NaYSe$_{2}$ [R-3m, rhombohedral] by SevenNet-0 (machine-learned potential) → atomic volume 26 A^3/atom
ordered Cd$_{0.6}$Hg$_{0.2}$Mg$_{0.2}$Te [Cm, monoclinic] by PBE → atomic volume 36 A^3/atom